Simulation summary

We ran MACE-MPA-0 (machine-learned potential) on the (110) surface of TiMnRuSn (No. 216) (4.3 Å thin film) and found that its surface formation energy is 1.53 J/m^2.
When the (110) surface of Hf2MnRh (No. 123) (11.2 Å thin film) is calculated with HSE06 (remark: doubtful: it includes the strain energy of another functional's geometry), the surface formation energy is 1.77 J/m^2.
When the (110) surface of Nb2MoZn (No. 123) (9.2 Å thin film) is calculated with HSE06 (remark: doubtful: it includes the strain energy of another functional's geometry), the surface formation energy is 2.41 J/m^2.
We ran MACE-MPA-0 (machine-learned potential) on the (010) surface of SrZn2Al5 (No. 71) (11.0 Å thin film) and found that its surface formation energy is 0.86 J/m^2.
We ran HSE06 on the (010) surface of Y2Rh2Zn (No. 15) (8.0 Å thin film) (remark: doubtful: it includes the strain energy of another functional's geometry) and found that its surface formation energy is 1.41 J/m^2.
When the (110) surface of Zr5FeZn4 (No. 123) (9.2 Å thin film) is calculated with r²SCAN, the surface formation energy is 1.78 J/m^2.
We ran r²SCAN on the (0001) surface of RuRh3 (No. 194) (8.6 Å thin film) and found that its surface formation energy is 2.33 J/m^2.
When the (001) surface of pyrite LiO2 (12.0 Å thin film) is calculated with HSE06 (remark: doubtful: it includes the strain energy of another functional's geometry), the surface formation energy is -1.40 J/m^2.
We ran HSE06 on the (100) surface of ScNbSi (I4/mmm) (7.7 Å film) (remark: doubtful: it includes the strain energy of another functional's geometry) and found that its surface formation energy is 2.06 J/m^2.
When the (001) surface of Co2Pt (No. 141) (5.5 Å thin film) is calculated with r²SCAN (remark: doubtful: it includes the strain energy of another functional's geometry), the surface formation energy is 1.82 J/m^2.
We ran HSE06 on the (10-10) surface of LaAu2AgAl2 (No. 164) (11.5 Å thin film) (remark: doubtful: it includes the strain energy of another functional's geometry) and found that its surface formation energy is 1.36 J/m^2.
When the (11-20) surface of Sr2Au2PAs (No. 187) (11.0 Å thin film) is calculated with PBEsol, the surface formation energy is 0.89 J/m^2.